{"compound": "NbAl6", "space_group": "C2/m, No. 12", "system": "-1.6% [001] uniaxial strain", "method": "DFT-PBEsol", "mean density of states in a window of roughly ±0.2 eV centred on EF [states/eV per atom]": 0.496, "elastic strain energy [meV atom⁻¹]": 2.285, "applied uniaxial stress (σ > 0 for tension) [GPa]": -2.626}
{"compound": "Ba3Pd2Cd2", "space_group": "Immm", "method": "PET-OMat-S (machine-learned potential)", "min. optical phonon freq. at Γ (imag. as negative) [1/cm]": 37.39}
{"compound": "Y2Pt2In", "space_group": "Immm, No. 71", "method": "DFT-PBEsol", "mean atomic volume [Å³/atom]": 21.4}
{"compound": "Ge3TeSSe4", "space_group": "P3m1, No. 156", "system": "same cell size and shape as Pt3TeSSe4", "method": "r2SCAN+D3(BJ)", "average nearest-neighbor distance [angstrom]": 2.596, "average distance from the Ge site to its 6 nearest neighbors [angstrom]": 2.607}
{"compound": "Cr5Ge3", "space_group": "I4/mcm", "method": "SevenNet-l3i5 (machine-learned potential)", "mean atomic volume [Å³/atom]": 12.8}
{"compound": "K2NiF4-type Sr2SnO4", "space_group": "I4/mmm, No. 139", "system": "P = 6 GPa", "method": "LAK", "me* [m0]": 0.37}
{"compound": "MgCdSeTe", "space_group": "R3m, No. 160", "method": "GLLB-SC", "hole effective mass (harmonic mean over directions) [m0]": 0.323}
{"compound": "MgZn4S4Se", "space_group": "Imm2, No. 44", "method": "AM05", "mean atomic volume [Å³/atom]": 21.1}
{"compound": "C8H10Sb2", "space_group": "P21/c, No. 14", "method": "r2SCAN+D3(BJ)", "mean atomic volume [Å³/atom]": 10.0}
{"compound": "La3Pt3InGaSn", "space_group": "Pm, No. 6", "system": "(100) plane strained biaxially by -1.5%", "method": "DFT-r2SCAN", "largest In–ligand distance in the first coordination shell [angstrom]": 3.453, "relative change in the (100) interplanar spacing [%]": 1.656}
{"compound": "SrCoZn3", "space_group": "Pm-3m, No. 221", "system": "P = 15 GPa", "method": "mBEEF", "calculated energy gap [eV]": 0.00}
{"compound": "Ga2AlB2N5", "space_group": "R3m", "method": "DFT-HSE06", "calculated lowest direct bandgap [eV]": 4.628, "median optical transition energy E_med [eV]": 10.68}
{"compound": "CsNaBi2Ti4O12", "space_group": "Amm2", "system": "-1.5% biaxial strain in the (001) plane", "method": "DFT-PBEsol", "mean atomic volume [Å³/atom]": 13.5}
{"compound": "Ti4RuFe3", "space_group": "I4/mmm, No. 139", "method": "SevenNet-l3i5 (machine-learned potential)", "mean atomic volume [Å³/atom]": 13.3}
{"compound": "EuGe3", "space_group": "P63/mmc, No. 194", "method": "DFT-r2SCAN", "mean density of states in a window of roughly ±0.2 eV centred on EF [states/eV per atom]": 0.493, "spin polarization around the Fermi energy [%]": 29.94, "largest on-site spin moment [Bohr magnetons]": 6.461}
{"compound": "SrCaSnPbTe4", "space_group": "P2/m, No. 10", "method": "DFT-HSE06", "calculated energy gap [eV]": 1.74}
{"compound": "SiW2AlC2", "space_group": "P63/mmc, No. 194", "method": "DFT-r2SCAN", "mean density of states in a window of roughly ±0.4 eV centred on EF [states/eV per atom]": 0.397}
{"compound": "Zr2NbPtS8", "space_group": "Imm2, No. 44", "method": "HSE06+D3(BJ)", "calculated energy gap [eV]": 0.00}
{"compound": "C24H16S2", "space_group": "P21/c", "system": "at 1.5 GPa", "method": "DD-r2SCANH", "calculated energy gap [eV]": 3.00}
{"compound": "PbSnTe2", "space_group": "Pmm2, No. 25", "method": "DFT-r2SCAN", "mean atomic volume [Å³/atom]": 33.9}
{"compound": "MnFe4PdPt2", "space_group": "Pmmm, No. 47", "method": "DFT-PBEsol", "mean density of states in a window of roughly ±0.2 eV centred on EF [states/eV per atom]": 0.881, "spin polarization around the Fermi energy [%]": -48.65, "largest on-site spin moment [Bohr magnetons]": 3.364}
{"compound": "Y2Ru3Cu", "space_group": "R-3m", "method": "DFT-PBEsol", "mean atomic volume [Å³/atom]": 16.9}
{"compound": "In4NAs3", "space_group": "P3m1, No. 156", "system": "+3% strain along the [0001] axis, no transverse cell relaxation", "method": "r2SCAN+rVV10", "mean density of states in a window of roughly ±0.2 eV centred on EF [states/eV per atom]": 0.096, "elastic strain energy [meV atom⁻¹]": 9.100, "applied uniaxial stress (σ > 0 for tension) [GPa]": 3.793}
{"compound": "BaZn2Bi2", "space_group": "I4/mmm, No. 139", "system": "+1.5% [110] uniaxial strain", "method": "DFT-PBEsol", "mean atomic volume [Å³/atom]": 27.4}